Simulation summary

r²SCAN predicts that a neutral vacant zinc site (next to 1 S and 3 Se) in ordered ZnS$_{0.5}$Se$_{0.5}$ (R3m) (28-atom simulation cell) has a mean radial shift ⟨Δr⟩ of the defect's first neighbours (negative if inward) of -0.128 Å and a largest host-atom relaxation distance of 0.163 Å.
PBE+D3(BJ) gives neutral sulfur on the selenium site (site 1 of 2) in ordered SnS$_{1.5}$Se$_{0.5}$ (P3m1) (36-atom simulation cell) a mean radial shift ⟨Δr⟩ of the defect's first neighbours (negative if inward) of -0.029 Å and a largest host-atom relaxation distance of 0.029 Å.
GGA-PBEsol gives a neutral O vacancy (next to 1 Sn and 1 Ti) in Ba3SnTi2O9 (Cmm2) (30-atom cell) a mean radial shift ⟨Δr⟩ of the defect's first neighbours (negative if inward) of -0.061 Å and a largest host-atom relaxation distance of 0.272 Å.
GGA-PBEsol gives a neutral vacant zinc site (site 3 of 4) in ordered Mg$_{0.2}$Zn$_{0.8}$Te (Cm) (30-atom simulation cell) a mean radial shift ⟨Δr⟩ of the defect's first neighbours (negative if inward) of -0.171 Å and a largest host-atom relaxation distance of 0.181 Å.
GGA-PBEsol gives a neutral vacant germanium site (site 2 of 2) in Ge3 O8 Pb1 (Immm) (24-atom simulation cell) a mean radial shift ⟨Δr⟩ of the defect's first neighbours (negative if inward) of 0.096 Å and a largest host-atom relaxation distance of 0.466 Å.
LDA predicts that a neutral vacant arsenic site (site 3 of 5) in Al6 As5 P1 (Cm) (24-atom simulation cell) has a mean radial shift ⟨Δr⟩ of the defect's first neighbours (negative if inward) of -0.185 Å and a largest host-atom relaxation distance of 0.510 Å.
GGA-PBEsol predicts that a neutral vacant aluminum site (next to 6 Al, 2 Ni and 4 W) in Al5 Ni1 W2 (P4/mmm) (32-atom simulation cell) has a mean radial shift ⟨Δr⟩ of the defect's first neighbours (negative if inward) of -0.057 Å and a largest host-atom relaxation distance of 0.136 Å.
r²SCAN predicts that a neutral vacant nitrogen site in C1 N1 Ta1 Ti1 (R3m) (28-atom simulation cell) has a mean radial shift ⟨Δr⟩ of the defect's first neighbours (negative if inward) of 0.048 Å and a largest host-atom relaxation distance of 0.086 Å.
GGA-PBEsol gives a neutral vacant hafnium site in C1 Hf1 N1 Nb1 (P$\bar{6}$m2) (32-atom simulation cell) a mean radial shift ⟨Δr⟩ of the defect's first neighbours (negative if inward) of 0.053 Å and a largest host-atom relaxation distance of 0.070 Å.
r²SCAN gives neutral silicon on the germanium site (next to 1 Ge and 3 Si) in ordered Ge$_{0.375}$Si$_{0.625}$ (Cmm2) (32-atom simulation cell) a mean radial shift ⟨Δr⟩ of the defect's first neighbours (negative if inward) of -0.036 Å and a largest host-atom relaxation distance of 0.037 Å.
rVV10 gives neutral tungsten on the tellurium site in Mo1 S2 Te2 W1 (P$\bar{6}$m2) (24-atom simulation cell) a mean radial shift ⟨Δr⟩ of the defect's first neighbours (negative if inward) of -0.127 Å and a largest host-atom relaxation distance of 0.128 Å.
LDA predicts that neutral indium on the nickel site in In3 Ni2 (P$\bar{3}$m1) (30-atom simulation cell) has a mean radial shift ⟨Δr⟩ of the defect's first neighbours (negative if inward) of 0.098 Å and a largest host-atom relaxation distance of 0.238 Å.
GGA-PBE gives a neutral vacant germanium site in ordered TaSi$_{0.5}$Ge$_{0.5}$ (Imm2) (32-atom simulation cell) a mean radial shift ⟨Δr⟩ of the defect's first neighbours (negative if inward) of -0.059 Å and a largest host-atom relaxation distance of 0.101 Å.
PBE+D3(BJ) predicts that neutral titanium on the hafnium site in Hf1 S2 Se2 Ti1 (P2/m) (24-atom simulation cell) has a mean radial shift ⟨Δr⟩ of the defect's first neighbours (negative if inward) of -0.082 Å and a largest host-atom relaxation distance of 0.086 Å.
GGA-PBE gives a neutral vacant phosphorus site in Al3 As2 P1 (Imm2) (30-atom simulation cell) a mean radial shift ⟨Δr⟩ of the defect's first neighbours (negative if inward) of -0.201 Å and a largest host-atom relaxation distance of 0.280 Å.
GGA-PBEsol predicts that a neutral vacant nitrogen site in In2 N1 P1 (P3m1) (36-atom simulation cell) has a mean radial shift ⟨Δr⟩ of the defect's first neighbours (negative if inward) of -0.005 Å and a largest host-atom relaxation distance of 0.650 Å.